Calculated properties

compound; case; method; remark; result
the aqueous equilibrium [MoO3(H3SiO4)]⁻ ⇌ [MoO3(H2SiO4)]²⁻ + H⁺; ligand, in any protonation state: silicate; PBE0-D3(BJ)/SMD//B3LYP-D4 with no outer waters and a literature proton hydration energy; "the same calculation in ωB97M-V/SMD missed its lab check; the method's mean absolute error on like measurements is 4.1 log units"; pKa at 25 °C 15.9
dissociation of [VO2(C3H4O4)(H2O)3]⁺ into [VO(C3H2O4)(OH)(H2O)2], H2O and H⁺ in water; ligand, in any protonation state: malonate; ωB97M-V/SMD//B3LYP-D4 with 12 explicit outer waters; "this method missed its lab check; the method's mean absolute error on like measurements is 1.6 log units"; "pKa at 25 °C -4.6; standard Gibbs energy of reaction at 25 °C -26.0 kJ/mol"
aqueous-phase deprotonation [Ce(C2H4NO2)(H2O)7]²⁺ → [Ce(C2H4NO2)(OH)(H2O)5]⁺ + H⁺ + H2O; ligand, in any protonation state: glycinate; LC-ωPBE-D3(BJ)/SMD//B3LYP-D4 with no outer waters and a literature proton hydration energy; "the same calculation in ωB97M-V/SMD missed its lab check; the method's mean absolute error on like measurements is 4.1 log units"; pKa at 25 °C 8.1
aqueous-phase deprotonation reaction [Pd(C3H4N2)(H2O)3]²⁺ → [Pd(C3H4N2)(OH)(H2O)2]⁺ + H⁺; ligand, in any protonation state: pyrazole; PBE0-D3(BJ)/SMD//B3LYP-D4 with no outer waters and a literature proton hydration energy; "the same calculation in ωB97M-V/SMD missed its lab check; the method's mean absolute error on like measurements is 4.1 log units"; pKa at 25 °C -0.1
solution-phase ionization [Si(C6H4O2)2(OH)]⁻ + H2O ⇄ [Si(C6H4O2)2(OH)2]²⁻ + H⁺ (solvent: water); ligand, in any protonation state: catecholate; PBE0-D3(BJ)/SMD//B3LYP-D4 with 12 explicit outer waters; "the same calculation in ωB97M-V/SMD missed its lab check; the method's mean absolute error on like measurements is 2.2 log units"; pKa at 25 °C 6.7
the aqueous equilibrium [In(C2H7O7P2)(H2O)4]²⁺ ⇌ [In(C2H6O7P2)(H2O)4]⁺ + H⁺; ligand, in any protonation state: 1-hydroxyethane-1,1-diphosphonate; PBE0-D3(BJ)/SMD//B3LYP-D4 with 12 explicit outer waters; "the same calculation in ωB97M-V/SMD missed its lab check; the method's mean absolute error on like measurements is 2.2 log units"; pKa at 25 °C -0.9
dissociation of aqueous NH4⁺ into H⁺ and NH3; -; ωB97M-V/SMD//B3LYP-D4 with 12 explicit outer waters plus a DLPNO-CCSD(T) correction found without them; the method's mean absolute error on like measurements is 1.0 log units; pKa at 25 °C 8.4
[MoO3(OH)]⁻ = [MoO4]²⁻ + H⁺ (aqueous); -; PBE0-D3(BJ)/SMD//B3LYP-D4 with 12 explicit outer waters; "the same calculation in ωB97M-V/SMD missed its lab check; the method's mean absolute error on like measurements is 2.2 log units"; pKa at 25 °C 4.1
C8H6O4(aq) ⇌ H⁺(aq) + C8H5O4⁻(aq); ligand, in any protonation state: phthalate; ωB97M-V/SMD//B3LYP-D4 with 12 explicit outer waters; the method's mean absolute error on like measurements is 1.1 log units; "pKa at 25 °C 2.5; standard Gibbs energy of reaction at 25 °C 14.3 kJ/mol"
dissociation step [InCl2(H2O)4]⁺ = [InCl2(OH)(H2O)3] + H⁺ (aqueous); -; DLPNO-CCSD(T)/CBS//B3LYP-D4 plus ωB97M-V/SMD solvation with no outer waters and a literature proton hydration energy; "the same calculation in ωB97M-V/SMD missed its lab check; the method's mean absolute error on like measurements is 4.4 log units"; pKa at 25 °C 5.0
aqueous-phase deprotonation reaction [MnF(H2O)5]²⁺ → [MnF(OH)(H2O)4]⁺ + H⁺; -; ωB97M-V/SMD//B3LYP-D4 with no outer waters and a literature proton hydration energy; "this method missed its lab check; the method's mean absolute error on like measurements is 4.1 log units"; "pKa at 25 °C -7.0; standard Gibbs energy of reaction at 25 °C -40.0 kJ/mol"
acid dissociation [Zr(H3SiO4)(OH)3(H2O)2] ⇌ [Zr(H3SiO4)(OH)4(H2O)]⁻ + H⁺ in water; ligand, in any protonation state: silicate; r2SCAN-D4/SMD//B3LYP-D4 with 12 explicit outer waters; "the same calculation in ωB97M-V/SMD missed its lab check; the method's mean absolute error on like measurements is 2.6 log units"; pKa at 25 °C 9.2
C3H4O4(aq) ⇌ H⁺(aq) + C3H3O4⁻(aq); ligand, in any protonation state: malonate; DLPNO-CCSD(T)/CBS//B3LYP-D4 plus ωB97M-V/SMD solvation with no outer waters and a literature proton hydration energy; "the same calculation in ωB97M-V/SMD missed its lab check; the method's mean absolute error on like measurements is 3.2 log units"; pKa at 25 °C 2.3
loss of H⁺ and 2 H2O from [ZrF3(OH)(H2O)4] to form [ZrF3(OH)2(H2O)]⁻ in water; -; ωB97M-V/C-PCM//B3LYP-D4 with no outer waters and a literature proton hydration energy; the same calculation in ωB97M-V/SMD missed its lab check; pKa at 25 °C -0.4
dissociation step [Ir(OH)2(H2O)4]⁺ = [Ir(OH)3(H2O)3] + H⁺ (aqueous); -; ωB97M-V/SMD//B3LYP-D4 with 12 explicit outer waters plus a DLPNO-CCSD(T) correction found without them; "the same calculation in ωB97M-V/SMD missed its lab check; the method's mean absolute error on like measurements is 1.9 log units"; pKa at 25 °C 5.5
the aqueous equilibrium C3H5O3⁻ ⇌ C3H4O3²⁻ + H⁺; ligand, in any protonation state: L-lactate; ωB97M-V/SMD//B3LYP-D4 with no outer waters and a literature proton hydration energy; "this method missed its lab check; the method's mean absolute error on like measurements is 3.0 log units"; "pKa at 25 °C 26.0; standard Gibbs energy of reaction at 25 °C 148.5 kJ/mol"
aqueous-phase deprotonation [Ga(C3H4N2)(H2O)5]³⁺ → [Ga(C3H4N2)(OH)(H2O)4]²⁺ + H⁺; ligand, in any protonation state: pyrazole; r2SCAN-D4/SMD//B3LYP-D4 with 12 explicit outer waters; "the same calculation in ωB97M-V/SMD missed its lab check; the method's mean absolute error on like measurements is 2.6 log units"; pKa at 25 °C 0.2
dissociation step [Hg(OH)(H2O)2]⁺ = [Hg(OH)2(H2O)] + H⁺ (aqueous); -; ωB97M-V/C-PCM//B3LYP-D4 with no outer waters and a literature proton hydration energy; the same calculation in ωB97M-V/SMD missed its lab check; pKa at 25 °C -6.7
aqueous equilibrium [Ce(OH)(H2O)7]³⁺ ⇌ [CeO(H2O)6]²⁺ + H2O + H⁺; -; ωB97M-V/SMD//B3LYP-D4 with no outer waters and a literature proton hydration energy; "this method missed its lab check; the method's mean absolute error on like measurements is 4.1 log units"; "pKa at 25 °C -6.2; standard Gibbs energy of reaction at 25 °C -35.2 kJ/mol"
aqueous-phase deprotonation reaction [VF(H2O)5]²⁺ → [VF(OH)(H2O)4]⁺ + H⁺; -; PBE0-D3(BJ)/SMD//B3LYP-D4 with 12 explicit outer waters; "the same calculation in ωB97M-V/SMD missed its lab check; the method's mean absolute error on like measurements is 2.2 log units"; pKa at 25 °C 1.1
[Ta(C4H4O6)(OH)3(H2O)] = [Ta(C4H3O6)(OH)3]⁻ + H2O + H⁺ in water; ligand, in any protonation state: L-tartrate; ωB97M-V/SMD//B3LYP-D4 with 12 explicit outer waters; "this method missed its lab check; the method's mean absolute error on like measurements is 1.6 log units"; "pKa at 25 °C -0.4; standard Gibbs energy of reaction at 25 °C -2.2 kJ/mol"
acid dissociation [Co(C2H6O7P2)(H2O)4] ⇌ [Co(C2H5O7P2)(H2O)4]⁻ + H⁺ in water; ligand, in any protonation state: 1-hydroxyethane-1,1-diphosphonate; LC-ωPBE-D3(BJ)/SMD//B3LYP-D4 with no outer waters and a literature proton hydration energy; "the same calculation in ωB97M-V/SMD missed its lab check; the method's mean absolute error on like measurements is 4.1 log units"; pKa at 25 °C 6.4
dissociation of aqueous C2H4N3⁺ into H⁺ and C2H3N3; ligand, in any protonation state: 1,2,4-triazole; r2SCAN-D4/SMD//B3LYP-D4 with no outer waters and a literature proton hydration energy; "the same calculation in ωB97M-V/SMD missed its lab check; the method's mean absolute error on like measurements is 3.4 log units"; pKa at 25 °C 0.2
dissociation of [Zn(HO2)(H2O)5]⁺ into [Zn(HO2)(OH)(H2O)3], H2O and H⁺ in water; ligand, in any protonation state: peroxide; ωB97M-V/SMD//B3LYP-D4 with 12 explicit outer waters; "this method missed its lab check; the method's mean absolute error on like measurements is 1.6 log units"; "pKa at 25 °C 9.3; standard Gibbs energy of reaction at 25 °C 53.2 kJ/mol"